Computed values

NaTi2BrCl8 [P21] by Boltzmann equation in r2SCAN+U+rVV10 → coherence fraction κC/κL at 300 K (r2SCAN+U, BTE) 48.00 %, lattice thermal conductivity along the least conductive direction at 300 K (BTE, r2SCAN+U) 0.42 W/(m K), r2SCAN+U Boltzmann-transport phonon thermal conductivity anisotropy factor (highest/lowest direction) at T = 300 K 1.59, mean phonon Γ/ω at 300 K (r2SCAN+U BTE) 7.00 %, average lattice thermal conductivity at 300 K (dispersion-corrected r2SCAN+U) 0.53 W/(m K)
CuTi2O5 [C2/c] by Boltzmann equation in r2SCAN+U → coherence fraction κC/κL at 300 K (r2SCAN+U, BTE) 15.25 %, mode-averaged phonon linewidth normalized by frequency at 300 K in r2SCAN with a Hubbard U correction 3.0 %
Sr6Ni5O15 [P321] by Boltzmann equation in r2SCAN+U → coherence fraction κC/κL at 300 K (r2SCAN+U, BTE) 46.81 %, mode-averaged phonon linewidth normalized by frequency at 300 K in r2SCAN with a Hubbard U correction 5.2 %
CoAl(BO₃)₂ [#13] by Boltzmann equation in r2SCAN+U → coherence fraction κC/κL at 300 K (r2SCAN+U, BTE) 1.12 %, r2SCAN+U Boltzmann-transport phonon thermal conductivity anisotropy factor (highest/lowest direction) at T = 300 K 1.17, lattice thermal conductivity along the least conductive direction at 300 K (BTE, r2SCAN+U) 40.41 W/(m K), mean phonon Γ/ω at 300 K (r2SCAN+U BTE) 0.49 %, mean phonon thermal conductivity κph at 300 K calculated using r2SCAN with a Hubbard U correction 43.7 W/(m K)